DFT results

compound, space group, case, method, remark, result
amorphous Ga-Zn oxide (Ga:Zn = 1:2), -, "Zn atom (neighbours O at 1.85, 1.87 and 2.02 Å; nearest metal Zn at 2.80 Å; 2.31 Å from the defect) at an O vacancy (charge +2; the missing O was bonded to 1 Ga and 3 Zn; nearest metals Ga at 2.1 Å, Zn at 2.3 Å, Zn at 2.4 Å, Zn at 2.5 Å and Zn at 3.2 Å)", LAK ΔSCF on r²SCAN geometries, "not checked against measurements; a learned potential made the glass; without the cell's charged background, about 0.2 eV higher per unit of positive charge", Zn 2p core-level shift (CLS) from the mean Zn binding energy in the pristine film 0.76 eV
beta-Si3N4, -, "tantalum atom occupying a silicon lattice site, charge -1, atom: Ta with 5 N at 1.95 to 2.67 Å, part of the defect", PBEsol ΔSCF on r²SCAN geometries, "such values missed their lab check, which had only other elements; the ground state's spin is unsure; the frozen core may make Ta's shifts 10 to 20% too large", Ta 4f core-level binding energy shift relative to substitutional Ta on the Si site in charge state +1 -2.78 eV
hydroxylated hexagonal La2O3(0001) at a coverage of 10.0 OH per nm², -, "reaction O-H* + O-AlMe(OiPr)* → (O)2Al(OiPr)* + CH4 (later ligand exchange; following O-H* + AlMe2(OiPr) → O-AlMe(OiPr)* + CH4; the grafted Al is bonded to one O and one OH of the surface), 1.20 nm² cell", HSE06-D3(BJ)//r²SCAN+rVV10, r2SCAN+rVV10 missed its lab check on barriers; may be largely strain, ΔE‡ 1.50 eV; reverse activation energy from the adsorbed products 1.67 eV
HfZrO4, Pc, "aluminum–nitrogen defect pair (Al(Zr)–N(O)), polar orthorhombic phase, Hf and Zr in alternate (001) planes, charge -1, spin 1/2, on the O site with 1 Hf and 2 Zr at a mean 2.11 Å, about C1 symmetry, nucleus: Zr with 6 O at 2.02 to 2.35 Å and 1 N at 2.25 Å, 2.25 Å from the atom with the most spin", DD-PBE0 on HSE06 geometries, the isotropic part is numerically unsure by about 3 MHz; the isotropic part lacks core polarization, isotropic hyperfine parameter a for zirconium-91 10.1 MHz